Calculated properties

According to HSE06+D3, C22H10Cl4N2 (P-1) (pressurized to 1.5 GPa) has a computed minimum direct energy gap of 2.064 eV.